First-principles data

| Formula | Space group | System | Functional | Remark | Result | lab value |
|---|---|---|---|---|---|---|
| Hf5Te4 | I4/m | Sc_{Hf} (13-fold site), 1 of 15 replaced | DFT (PBEsol) | - | substitution energy -0.55 eV | - |
| HfNb2WN2 | P4mm | neutral V_{Nb} (site 1 of 2), 24-atom supercell, elemental reference states | DFT (PBEsol) | - | formation energy 2.41 eV | - |
| Hf5Ru4Zn | P4/mmm | - | r2SCAN+SOC | - | density of states within about 0.4 eV of the Fermi level 0.276 states/eV per atom | - |
| galena (PbS) | Fm-3m | (110) surface, 12.5 Å film | DFT (PBEsol) | - | electron affinity 3.59 eV | PbS (Fm-3m): electron affinity 4.6 eV (300 K) |
| CuHg2BSe4 | I-4 | Cd_{Cu}, 1 of 5 replaced | DFT (r2SCAN) | - | substitution energy -0.09 eV | - |
| Mn6Co5Pt(001) surface | Immm | 18.2 Å thick layer | DFT (r2SCAN) | - | density of states within about 0.2 eV of the Fermi level 0.675 states/eV per atom; spin polarisation near the Fermi level 57.10 %; largest spin moment on one atom 3.833 μB | - |
| CdZnTe2 | Cm | In_{Zn} (site 3 of 4), 1 of 12 replaced | DFT (r2SCAN) | - | lattice constant a 7.799 Å; lattice constant b 4.502 Å; lattice constant c 29.59 Å; mean distance from the doped site to its 4 nearest neighbours 2.925 Å; change in volume per atom 1.608 % | - |
| TaSn4S6Se4 | P3m1 | P_{S} (site 6 of 6), 1 of 18 replaced | PET-MAD-S 1.6 (machine-learned potential) | doubtful: it includes the strain energy of another functional's geometry | substitution energy 2.23 eV | - |
| rutile SnO2 | P42/mnm | Ge substituting for O, 25% Ge | DFT (PBEsol) | - | reflectance at 589 nm 36.54 %; extinction coefficient at 589 nm 1.819; refractive index at 193 nm 1.747; extinction coefficient at 193 nm 1.260 | - |
| Rh2Pt(100) surface | I4/mmm | 5.4 Å thick layer | hybrid DFT (HSE06) | doubtful: it includes the strain energy of another functional's geometry | surface energy 2.48 J/m2 | - |
| LaPtBN | P4/nmm | - | r2SCAN+SOC | - | density of states within about 0.2 eV of the Fermi level 0.279 states/eV per atom | - |
| RuCu4Au4 | I4/mmm | - | DFT (PBEsol) | - | volume 14.3 Å³/atom | - |
| La2BiTe | I41/amd | - | optPBE-vdW | - | density of states within about 0.2 eV of the Fermi level 0.571 states/eV per atom | - |
| LaB2C6 | P6/mmm | - | DFT (PBEsol) | - | bulk modulus 160 GPa | - |
| HfTa5C6 | P4/mmm | neutral C vacancy (site 4 of 4), 48-atom cell | DFT-LDA | - | density of states within about 0.4 eV of the Fermi level 0.313 states/eV per atom | - |
| InAl4P3Sb2(11-20) surface | R3m | 4.1 Å thick layer | hybrid DFT (HSE06) | - | calculated band gap 2.48 eV | - |
| Ru2Cl5I | Amm2 | neutral Cl vacancy (site 1 of 3), 32-atom cell, from the pure elements | BEEF-vdW | doubtful: it includes the strain energy of another functional's geometry | formation energy 2.10 eV | - |
| Cd3Zn3S4Te2 | P3m1 | Sb_{Te} (site 2 of 2), 1 of 8 replaced | DFT (r2SCAN) | - | substitution energy 1.53 eV | - |
| InGaPSb | Cm | (010) surface, 10.6 Å film | DFT (r2SCAN) | - | surface energy 0.51 J/m2 | - |
| BaBi2O6 | Fddd | Mo_{Bi}, 1 of 8 replaced | DFT (PBEsol) | - | substitution energy -4.37 eV | - |
| ZrTaV2Ge2 | P4mm | - | DFT (PBEsol) | - | density of states within about 0.4 eV of the Fermi level 0.500 states/eV per atom | - |
| In5Ge | Cmmm | - | DFT (r2SCAN) | - | formation energy 0.11 eV/atom | - |
| Sc2Ir6B | Fm-3m | Nb_{Sc}, 1 of 8 replaced | hybrid DFT (HSE06) | - | substitution energy 0.10 eV | - |
| W4MoSi10(001) surface | C2/m | 14.8 Å thick layer | r2SCAN+rVV10 | - | work function 5.19 eV | - |
| TaMnGe(10-10) surface | P-62m | 22.2 Å thick layer | hybrid DFT (HSE06) | doubtful: the result may owe much to the strain of another method's geometry | magnetic moment 1.00 μB/atom | - |
| NbRu2Al | Fm-3m | Ca_{Nb}, 1 of 8 replaced | r2SCAN+SOC | - | substitution energy 3.31 eV | - |
| Nb4CoAs(101) surface | P4/mcc | 3.9 Å thick layer | DFT (PBEsol) | - | surface energy 2.20 J/m2 | - |
| RhAu4 | I4/m | - | DFT (r2SCAN) | - | formation energy 0.09 eV/atom | - |
| In3GaAl2As6 | Cm | neutral V_{Al} (site 1 of 2), calculated in a cell of 36 atoms | r2SCANh | doubtful: the moment doesn't fit the electron count, so bands are partly filled on this k-mesh | calculated widest gap near the Fermi level 0.666 eV; calculated gap between filled and empty levels 0.000 eV; net spin moment of the cell 1.5 μB; largest spin moment on one atom 0.326 μB | - |
| Sr2Rh3Sn | R-3m | Ca_{Sr}, 1 of 8 replaced | DFT (PBEsol) | - | density of states within about 0.4 eV of the Fermi level 0.662 states/eV per atom | - |
| 4H-silicon carbide | - | Nb_{Si} (site 1 of 2), 1 of 16 replaced | DFT-LDA | doubtful: it includes the strain energy of another functional's geometry | substitution energy 3.41 eV | - |
| Hf4S7Se | Cm | 2D form, 1L nanosheet | r2SCAN+rVV10 | - | formation energy -1.77 eV/atom | - |